Simulation summary

crystal & symmetry & case & functional & remark & result \\
\hline
Ge2RhVTe6 & - & sheet & DFT (PBE) & - & lattice constant a 6.882 Å; mean distance to the nearest neighbour 2.617 Å; height between the outermost atoms 3.426 Å; mean distance from Ge to its 4 nearest neighbours 2.582 Å \\
WMoSe2Te2 & P3m1 & neutral Se vacancy (next to 3 Mo), 24-atom cell, from the pure elements & PET-OMat-S (machine-learned potential) & doubtful: it includes the strain energy of another functional's geometry & formation energy 3.10 eV \\